First-principles data

tetragonal FrK2NbO4 [#121] by HSE06 => a-axis lattice constant 6.527 Å, unit cell dimension c 8.405 Å, volumetric mass density 4.250 g/cm^3, average nearest-neighbor distance 2.227 Å, minimum distance from Nb to its nearest neighbors 1.848 Å, distance from Nb to its farthest first-shell neighbor 1.848 Å
NpSi [P21/m], +4.5% biaxial strain in the (100) plane by PBEsol (remark: doubtful: this method may have relaxed the cell to another structure than the given one) => a-axis lattice constant 4.668 Å, b 3.742 Å, unit cell dimension c 8.985 Å, volumetric mass density 11.22 g/cm^3, average nearest-neighbor distance 2.676 Å, minimum distance from Np to its nearest neighbors 2.882 Å
rhombohedral Mg2Hg3Zn2Te7 [#160], -2.25% biaxial strain in the (10-10) plane by r2SCAN => a-axis lattice constant 4.579 Å, unit cell dimension c 76.26 Å, volumetric mass density 6.164 g/cm^3, average nearest-neighbor distance 2.724 Å, minimum distance from Zn to its nearest neighbors 2.636 Å, distance from Zn to its farthest first-shell neighbor 2.747 Å
Zr2PdSi2 [C2/m] by r2SCAN => a-axis lattice constant 10.29 Å, b 3.943 Å, unit cell dimension c 9.560 Å, volumetric mass density 6.707 g/cm^3, average nearest-neighbor distance 2.536 Å, β (conventional cell) 118.2 deg